First-principles data

rev-vdW-DF2 predicts that TiMoS4 in P-3m1 has an energy of formation of -1.2 eV per atom.

r2SCAN+U+rVV10 gives hexagonal K3W2Cl9 in No. 176 a lowest optical vibration at Γ in either order of -17 cm⁻¹.

r²SCAN gives tetragonal BeAlBS4 in No. 82 a net moment of 0.0 μB per atom.

HSE gives rutile HfO2 in P42/mnm (temperature: 300, grain: 20) a lattice thermal conductivity along c at 300 K by the Boltzmann equation in HSE06 of 36.38 W/(m K). As measured, HfO2 (phase not stated) has a thermal conductivity of 1.7 W/(m K) (typical insulator ceramic).

Boltzmann equation in PET-MAD, on a structure that the potential relaxed and DFT didn't gives trigonal Be3PoTe2 in No. 156 (temperature: 300) a mean lattice thermal conductivity at 300 K by the Boltzmann equation in a learned potential of 39.00 W/(m K), a lattice thermal conductivity in its best direction at 300 K by the Boltzmann equation in a learned potential of 44.45 W/(m K), a lattice thermal conductivity in its worst direction at 300 K by the Boltzmann equation in a learned potential of 28.09 W/(m K), a ratio of the best direction's lattice thermal conductivity to the worst's at 300 K by the Boltzmann equation in a learned potential of 1.58, a mean lattice thermal conductivity with one isotope of each element at 300 K by the Boltzmann equation in a learned potential of 49.28 W/(m K) and a mean width of the phonons, as a share of their frequency, at 300 K by the Boltzmann equation in a learned potential of 0.40 %.

Meep, on r2SCAN with the gap of HSE06 predicts that triclinic Ba4La4AlTi7O21N3 in No. 1 has a wire-grid extinction ratio at 193 nm of 47.1 dB.

r²SCAN predicts that hexagonal ZrBeSi in No. 194 has an energy of formation of -0.8 eV per atom.

r²SCAN gives a (001)-oriented surface of orthorhombic CoAsS in No. 61 (nonmagnetic calculation) a surface energy of 0.9 J/m².

r²SCAN predicts that orthorhombic TiNb5InSb in No. 25 has an energy of formation of -0.2 eV per atom.

r2SCAN+U gives triclinic Bi5V3O15 in No. 1 a bulk modulus of 59 GPa.

r²SCAN gives rhombohedral Cs6Si43H6 in No. 155 an energy of formation of 0.0 eV per atom.

PBEsol+U gives monoclinic Cs2MnZrTa2O6F6 in No. 12 an electronic permittivity of 3.38, a lowest optical vibration of -58 cm⁻¹, a highest vibration at Γ, with the longitudinal shift of 906 cm⁻¹, a largest principal Born charge of Zr of 8.22 e and a largest principal refractive index of 1.94.